First-principles data

r2SCAN gives a (01$\bar{1}$5)-oriented surface of Mg$_{2}$Co$_{3}$Si (magnesium cobalt silicide) [R$\bar{3}$m] a WF of 4.07 eV.
r²SCAN+rVV10 gives the (011) surface of MoNi3 [Pmmn] (no spin) a WF of 5.12 eV.
r2SCAN predicts that the (102) surface of Cr5B3 [I4/mcm] (no spin) has a WF of 4.66 eV. Experiment gives Cr5B3 (I4/mcm) a work function of 2.74 eV (298 K).
LDA predicts that a (211)-oriented surface of B2 GaNi (NSP calculation) has a WF of 4.94 eV.
r2SCAN gives a (10$\bar{1}$2)-oriented surface of intermetallic Sc$_{5}$Ir$_{3}$ [P6$_{3}$/mcm] a WF of 3.39 eV.
r2SCAN predicts that a (001)-oriented surface of intermetallic LaNiGa$_{2}$ [Cmmm] (NSP calculation) has a WF of 2.91 eV.
RPBE predicts that a (10$\bar{1}$)-oriented surface of Pd$_{5}$Se$_{4}$ (palladium selenide) [P2$_{1}$/c] has a WF of 5.04 eV.
r2SCAN predicts that PrPd3Zn2(21-32) [P6/mmm] has a WF of 3.99 eV.
r2SCAN gives the (110) surface of Mo5Ge3 [I4/mcm] a WF of 4.74 eV.
r2SCAN predicts that a (21$\bar{3}$1)-oriented surface of intermetallic Mg$_{2}$RhCu$_{3}$ [R$\bar{3}$m] has a WF of 3.95 eV.
r²SCAN+rVV10 gives a (110)-oriented surface of ordered Hf$_{0.5}$Zr$_{0.5}$Os [Fm$\bar{3}$m] a WF of 4.53 eV.
r2SCAN gives a (131)-oriented surface of LaSnH (lanthanum tin hydride) [Cmcm] a WF of 3.24 eV.
r2SCAN predicts that a (0001)-oriented surface of intermetallic ZrZn$_{3}$ [P6$_{3}$/mmc] has a WF of 3.82 eV.
r2SCAN gives a (001)-oriented surface of intermetallic MoRu$_{2}$ [Cmcm] a WF of 4.62 eV.
PBEsol predicts that a (100)-oriented surface of Sc$_{2}$BiTe (scandium bismuth telluride) [Pbcm] has a WF of 3.49 eV.
r2SCAN predicts that a (101)-oriented surface of BiSc$_{2}$O$_{2}$ (bismuth scandium oxide) [I4/mmm] has a WF of 4.05 eV.